Crystal & Space group & Case & Functional & Remark & Result & experiment \\
\hline
WMo2S6 & - & two-dimensional crystal, +4.5% in-plane biaxial strain & rev-vdW-DF2 & - & electron affinity 5.04 eV & - \\
Ta4IrCu3 & Pmmm & - & SevenNet-0 (machine-learned potential) & - & volume 15.3 Å³/atom & - \\
MnAl2 & P4/mmm & parallel spins & DFT-LDA & doubtful & volume 15.0 Å³/atom & - \\
gillespite-type SrCrSi4O10 & - & - & PBEsol+SOC & - & theoretical band gap 1.40 eV & - \\
NbSn3Se8 & P-3m1 & - & rev-vdW-DF2 & - & density of states within about 0.4 eV of the Fermi level 0.255 states/eV per atom & - \\
BaSnBi2 & Cmcm & - & r²SCAN & - & density of states within about 0.2 eV of the Fermi level 0.428 states/eV per atom & - \\
Rh7Sn3 & C2/m & - & r²SCAN & - & formation energy -0.31 eV/atom & - \\
AgCo4Ni3 & P3m1 & -2.25% biaxial strain in the (0001) plane & AM05 & - & density of states within about 0.2 eV of the Fermi level 1.024 states/eV per atom; spin polarisation near the Fermi level -66.21 %; largest spin moment on one atom 1.631 μB & - \\
CdGeAs2 & Amm2 & - & r²SCAN & - & density 5.361 g/cm³; mean distance to the nearest neighbour 2.484 Å; lattice constant a 8.389 Å; lattice constant b 8.294 Å; lattice constant c 11.93 Å; mean distance from the Ge site to its 4 nearest neighbours 2.513 Å & CdGeAs2 (chalcopyrite, I-42d): density = 5.6 g/cm³ (298 K, crystalline) \\
MgGaAlS3Se & Cc & - & MACE-MPA-0 (machine-learned potential) & - & formation energy -0.98 eV/atom & - \\
Mg2STe & P1 & - & SevenNet-l3i5 (machine-learned potential) & - & formation energy -1.11 eV/atom & - \\
Ti12Cu3Ni & I4/mmm & -1% uniaxial strain along [110] & r²SCAN & - & volume 15.5 Å³/atom & - \\
PbSi3CGe3 & P3m1 & - & r²SCAN & - & formation energy 0.31 eV/atom & - \\
Zr2HgGa & P4/mmm & - & WC & - & density of states within about 0.2 eV of the Fermi level 0.759 states/eV per atom; mean Fermi velocity 3.939 10⁵ m/s & - \\
Hf2MoSiC4 & P3m1 & P3m1 atomic arrangement with 40% mixed pairs & PBEsol+DMFT & - & theoretical band gap 0.00 eV & - \\
Na2Te5 & C2/m & - & DFT-LDA & - & density of states within about 0.2 eV of the Fermi level 0.083 states/eV per atom & - \\
In6GaP7 & R3 & - & r2SCAN+rVV10 & - & theoretical band gap 1.20 eV & - \\
USbAs & P4/nmm & - & WC & - & theoretical band gap 0.00 eV & - \\
FeCoPd4Si10 & C2/m & - & GGA-PBEsol & - & formation energy -0.22 eV/atom & - \\
CuGaSnSe4 & Imma & - & PET-OMat-S (machine-learned potential) & - & volume 23.4 Å³/atom & - \\
Mg3GaN3 & P6_3/mmc & - & GGA-PBEsol & - & volume 13.8 Å³/atom & - \\
Al3VC2P2 & P-3m1 & lattice parameters set to Ti3VC2P2 values & HSE & - & theoretical band gap 0.00 eV & - \\
C12H12S4 & P2_1/c & under an applied pressure of 8 GPa & DD-RSH-CAM & - & theoretical band gap 2.18 eV & - \\
NaFeP & P4/nmm & - & vdW-DF-cx & without LO-TO splitting & highest zone-center phonon 403 cm-1 & - \\